Simulation summary

[MACE-MPA-0 (machine-learned potential)] Hf2FeNi6 [C2/m]: Voigt–Reuss–Hill shear modulus = 74.24 GPa, Young's modulus (Voigt–Reuss–Hill average) = 195.3 GPa, ω_max(Γ) of the simulation cell = 324.8 cm^-1, Poisson's ratio ν_H in the Hill approximation = 0.315, longitudinal sound velocity v_l (polycrystalline) = 5.036 km/s, isotropic aggregate V_S = 2.616 km/s
[EAM (force field)] Cu7Ni5 [P3m1]: Voigt–Reuss–Hill shear modulus = 62.51 GPa, Young's modulus (Voigt–Reuss–Hill average) = 162.7 GPa, elastic stiffness coefficient c11 = 246.3 GPa, elastic stiffness coefficient c12 = 113.5 GPa, elastic stiffness coefficient c13 = 67.26 GPa, elastic stiffness coefficient c33 = 242.4 GPa
[DFT-r2SCAN] AuRbS2 [P4/mbm]: Voigt–Reuss–Hill shear modulus = 14.19 GPa, Young's modulus (Voigt–Reuss–Hill average) = 36.39 GPa, elastic stiffness coefficient c11 = 37.26 GPa, elastic stiffness coefficient c12 = 15.52 GPa, elastic stiffness coefficient c13 = 13.46 GPa, elastic stiffness coefficient c33 = 117.8 GPa
[PET-OMat-S (machine-learned potential)] Pb2SnNiSr [I4mm]: Voigt–Reuss–Hill shear modulus = 13.13 GPa, Young's modulus (Voigt–Reuss–Hill average) = 36.04 GPa, elastic stiffness coefficient c11 = 71.38 GPa, elastic stiffness coefficient c12 = 38.97 GPa, elastic stiffness coefficient c13 = 33.86 GPa, elastic stiffness coefficient c33 = 68.81 GPa
[PET-MAD-S 1.6 (machine-learned potential)] Pb2Sc [P2_1/m]: Voigt–Reuss–Hill shear modulus = 24.88 GPa, Young's modulus (Voigt–Reuss–Hill average) = 65.54 GPa, Poisson's ratio ν_H in the Hill approximation = 0.317, longitudinal sound velocity v_l (polycrystalline) = 3.087 km/s, isotropic aggregate V_S = 1.597 km/s, Debye temperature derived from elastic moduli = 179.5 K
[MACE-MPA-0 (machine-learned potential)] Rh8Nb [I4/mmm]: Voigt–Reuss–Hill shear modulus = 128.7 GPa, Young's modulus (Voigt–Reuss–Hill average) = 332.8 GPa, elastic stiffness coefficient c11 = 460.6 GPa, elastic stiffness coefficient c12 = 130.4 GPa, elastic stiffness coefficient c13 = 210.0 GPa, elastic stiffness coefficient c33 = 386.9 GPa
[SevenNet-l3i5 (machine-learned potential)] Rh4Co6NiRu [P-1]: Voigt–Reuss–Hill shear modulus = 80.55 GPa, Young's modulus (Voigt–Reuss–Hill average) = 216.7 GPa, ω_max(Γ) of the simulation cell = 291.2 cm^-1, mixing energy relative to Rh2Co3Ni and Rh2Co3Ru in the C2/m structure = -2.865 meV per atom, Poisson's ratio ν_H in the Hill approximation = 0.345, longitudinal sound velocity v_l (polycrystalline) = 5.745 km/s
[DFT-PBEsol] Sn4Pb4Se2Te3S3 [C2/m]: Voigt–Reuss–Hill shear modulus = 29.10 GPa, Young's modulus (Voigt–Reuss–Hill average) = 73.79 GPa, ω_max(Γ) of the simulation cell = 187.9 cm^-1, Poisson's ratio ν_H in the Hill approximation = 0.268, longitudinal sound velocity v_l (polycrystalline) = 3.582 km/s, isotropic aggregate V_S = 2.017 km/s
[DFT-PBEsol] InCuSrSe3 [P2_1/m]: Voigt–Reuss–Hill shear modulus = 25.36 GPa, Young's modulus (Voigt–Reuss–Hill average) = 64.61 GPa, Poisson's ratio ν_H in the Hill approximation = 0.274, longitudinal sound velocity v_l (polycrystalline) = 3.743 km/s, isotropic aggregate V_S = 2.088 km/s
[PET-MAD-S 1.6+D3(BJ) (machine-learned potential)] Ca5SrSeTe5 [Cm]: Voigt–Reuss–Hill shear modulus = 26.39 GPa, Young's modulus (Voigt–Reuss–Hill average) = 65.36 GPa, ω_max(Γ) of the simulation cell = 224.8 cm^-1, mixing energy relative to Sr6SeTe5 and Ca6SeTe5 in the C2/m structure = 4.816 meV per atom, Poisson's ratio ν_H in the Hill approximation = 0.238, longitudinal sound velocity v_l (polycrystalline) = 4.174 km/s
[DFT-PBEsol] Ga5PAs3Sb [Imm2]: Voigt–Reuss–Hill shear modulus = 41.36 GPa, Young's modulus (Voigt–Reuss–Hill average) = 103.1 GPa, Poisson's ratio ν_H in the Hill approximation = 0.246, Vickers hardness H_V from an empirical formula = 6.246 GPa, longitudinal sound velocity v_l (polycrystalline) = 4.865 km/s
[PET-OMat-S (machine-learned potential)] TiTaAl2C4 [C2/m]: Voigt–Reuss–Hill shear modulus = 111.3 GPa, Young's modulus (Voigt–Reuss–Hill average) = 283.9 GPa, Poisson's ratio ν_H in the Hill approximation = 0.276, longitudinal sound velocity v_l (polycrystalline) = 7.350 km/s, isotropic aggregate V_S = 4.088 km/s, Debye temperature derived from elastic moduli = 622.7 K
[PET-MAD-S 1.6+D3(BJ) (machine-learned potential)] HgZn2SeTe2 [Cm]: Voigt–Reuss–Hill shear modulus = 21.15 GPa, Young's modulus (Voigt–Reuss–Hill average) = 55.56 GPa, Poisson's ratio ν_H in the Hill approximation = 0.314
[SevenNet-0 (machine-learned potential)] Cu2Ba2S3O [Fmmm]: Voigt–Reuss–Hill shear modulus = 22.91 GPa, Young's modulus (Voigt–Reuss–Hill average) = 59.76 GPa, ω_max(Γ) of the simulation cell = 431.0 cm^-1, Poisson's ratio ν_H in the Hill approximation = 0.304, longitudinal sound velocity v_l (polycrystalline) = 4.146 km/s, isotropic aggregate V_S = 2.200 km/s
[DFT-HSE06] Be3MgPo4 [P-43m]: Voigt–Reuss–Hill shear modulus = 23.96 GPa, Young's modulus (Voigt–Reuss–Hill average) = 61.17 GPa, mixing energy relative to BePo and MgPo in the F-43m structure = 62.43 meV per atom, Poisson's ratio ν_H in the Hill approximation = 0.277, longitudinal sound velocity v_l (polycrystalline) = 3.419 km/s, isotropic aggregate V_S = 1.900 km/s
[PET-MAD-S 1.6 (machine-learned potential)] Ca4Zn2Al [R-3m]: Voigt–Reuss–Hill shear modulus = 20.58 GPa, Young's modulus (Voigt–Reuss–Hill average) = 49.98 GPa, elastic stiffness coefficient c11 = 57.05 GPa, elastic stiffness coefficient c12 = 21.46 GPa, elastic stiffness coefficient c13 = 11.31 GPa, elastic stiffness coefficient c33 = 60.26 GPa
[MACE-MPA-0 (machine-learned potential)] Hf2O [Pnnm]: Voigt–Reuss–Hill shear modulus = 85.84 GPa, Young's modulus (Voigt–Reuss–Hill average) = 226.2 GPa, Poisson's ratio ν_H in the Hill approximation = 0.318, longitudinal sound velocity v_l (polycrystalline) = 4.867 km/s, isotropic aggregate V_S = 2.516 km/s, Debye temperature derived from elastic moduli = 338.4 K
[MEAM (force field)] PdNi3 [P4/mmm]: Voigt–Reuss–Hill shear modulus = 78.29 GPa, Young's modulus (Voigt–Reuss–Hill average) = 206.1 GPa, elastic stiffness coefficient c11 = 320.2 GPa, elastic stiffness coefficient c12 = 101.3 GPa, elastic stiffness coefficient c13 = 151.6 GPa, elastic stiffness coefficient c33 = 237.3 GPa
[PET-OMat-S (machine-learned potential)] V6CuAg3 [Amm2]: Voigt–Reuss–Hill shear modulus = 38.16 GPa, Young's modulus (Voigt–Reuss–Hill average) = 104.4 GPa, ω_max(Γ) of the simulation cell = 304.2 cm^-1, mixing energy relative to V3Cu2 and V3Ag2 in the I4/mmm structure = 28.95 meV per atom, Poisson's ratio ν_H in the Hill approximation = 0.368, longitudinal sound velocity v_l (polycrystalline) = 4.827 km/s
[MACE-MPA-0+D3(BJ) (machine-learned potential)] MgVO3 [Cmcm]: Voigt–Reuss–Hill shear modulus = 31.33 GPa, Young's modulus (Voigt–Reuss–Hill average) = 85.50 GPa, Poisson's ratio ν_H in the Hill approximation = 0.364
[DFT-PBEsol] Hg2OS [I-42d]: Voigt–Reuss–Hill shear modulus = 9.30 GPa, Young's modulus (Voigt–Reuss–Hill average) = 26.80 GPa, elastic stiffness coefficient c11 = 80.61 GPa, elastic stiffness coefficient c12 = 70.47 GPa, elastic stiffness coefficient c13 = 73.17 GPa, elastic stiffness coefficient c33 = 85.95 GPa
[PET-MAD-S 1.6 (machine-learned potential)] Ga2AgPt3 [P4/mmm]: Voigt–Reuss–Hill shear modulus = 41.31 GPa, Young's modulus (Voigt–Reuss–Hill average) = 113.8 GPa, elastic stiffness coefficient c11 = 221.4 GPa, elastic stiffness coefficient c12 = 121.3 GPa, elastic stiffness coefficient c13 = 127.8 GPa, elastic stiffness coefficient c33 = 197.6 GPa
[MACE-MPA-0 (machine-learned potential)] SnRh2Sc [P4/mmm]: Voigt–Reuss–Hill shear modulus = 53.46 GPa, Young's modulus (Voigt–Reuss–Hill average) = 143.3 GPa, elastic stiffness coefficient c11 = 207.9 GPa, elastic stiffness coefficient c12 = 109.9 GPa, elastic stiffness coefficient c13 = 128.5 GPa, elastic stiffness coefficient c33 = 195.6 GPa
[PET-MAD-S 1.6 (machine-learned potential)] Au2CuSn3 [P6322]: Voigt–Reuss–Hill shear modulus = 17.03 GPa, Young's modulus (Voigt–Reuss–Hill average) = 47.74 GPa, elastic stiffness coefficient c11 = 98.81 GPa, elastic stiffness coefficient c12 = 85.57 GPa, elastic stiffness coefficient c13 = 52.55 GPa, elastic stiffness coefficient c33 = 150.8 GPa
[PET-OMat-S (machine-learned potential)] Zn2Mg2S3Se [P4/mmm]: Voigt–Reuss–Hill shear modulus = 43.06 GPa, Young's modulus (Voigt–Reuss–Hill average) = 108.1 GPa, elastic stiffness coefficient c11 = 125.1 GPa, elastic stiffness coefficient c12 = 43.78 GPa, elastic stiffness coefficient c13 = 47.62 GPa, elastic stiffness coefficient c33 = 135.8 GPa
[EAM (force field)] Ag3Pd2Ni3 [C2]: Voigt–Reuss–Hill shear modulus = 39.93 GPa, Young's modulus (Voigt–Reuss–Hill average) = 109.7 GPa, ω_max(Γ) of the simulation cell = 222.6 cm^-1, mixing energy relative to Pd5Ag3 and Ni5Ag3 in the Fmmm structure = 4.649 meV per atom, Poisson's ratio ν_H in the Hill approximation = 0.374, longitudinal sound velocity v_l (polycrystalline) = 4.409 km/s
[PET-OMat-S (machine-learned potential)] Al4Cu2AsPSe4 [C222]: Voigt–Reuss–Hill shear modulus = 32.68 GPa, Young's modulus (Voigt–Reuss–Hill average) = 84.38 GPa, ω_max(Γ) of the simulation cell = 411.7 cm^-1, mixing energy relative to CuAl2AsSe2 and CuAl2PSe2 in the I-4m2 structure = 0.414 meV per atom, Poisson's ratio ν_H in the Hill approximation = 0.291, longitudinal sound velocity v_l (polycrystalline) = 5.197 km/s
[SevenNet-l3i5 (machine-learned potential)] AgInS2 [C2/m]: Voigt–Reuss–Hill shear modulus = 11.93 GPa, Young's modulus (Voigt–Reuss–Hill average) = 33.17 GPa, Poisson's ratio ν_H in the Hill approximation = 0.391, longitudinal sound velocity v_l (polycrystalline) = 3.734 km/s, isotropic aggregate V_S = 1.582 km/s, Debye temperature derived from elastic moduli = 182.2 K [observed: AgInS2 (chalcopyrite, I-42d): Debye temperature 201 K]
[DFT (LDA)] Pb2IrCoNb2 [P-4m2]: Voigt–Reuss–Hill shear modulus = 61.48 GPa, Young's modulus (Voigt–Reuss–Hill average) = 164.9 GPa, mixing energy relative to NbIrPb and NbCoPb in the F-43m structure = 16.48 meV per atom, Poisson's ratio ν_H in the Hill approximation = 0.341, longitudinal sound velocity v_l (polycrystalline) = 4.525 km/s, isotropic aggregate V_S = 2.223 km/s
[PET-OMat-S (machine-learned potential)] K2RbI3 [Immm]: Voigt–Reuss–Hill shear modulus = 5.13 GPa, Young's modulus (Voigt–Reuss–Hill average) = 13.05 GPa, Poisson's ratio ν_H in the Hill approximation = 0.273, longitudinal sound velocity v_l (polycrystalline) = 2.297 km/s, isotropic aggregate V_S = 1.285 km/s, Debye temperature derived from elastic moduli = 116.8 K
[PET-OMat-S (machine-learned potential)] Zn4AgBa5 [P4/mmm]: Voigt–Reuss–Hill shear modulus = 13.78 GPa, Young's modulus (Voigt–Reuss–Hill average) = 33.94 GPa, elastic stiffness coefficient c11 = 38.22 GPa, elastic stiffness coefficient c12 = 12.44 GPa, elastic stiffness coefficient c13 = 12.99 GPa, elastic stiffness coefficient c33 = 36.09 GPa
[vdW-DF2] GaAl3P3Bi [R3m]: Voigt–Reuss–Hill shear modulus = 37.78 GPa, Young's modulus (Voigt–Reuss–Hill average) = 92.48 GPa, elastic stiffness coefficient c11 = 110.3 GPa, elastic stiffness coefficient c12 = 30.06 GPa, elastic stiffness coefficient c13 = 25.44 GPa, elastic stiffness coefficient c33 = 120.2 GPa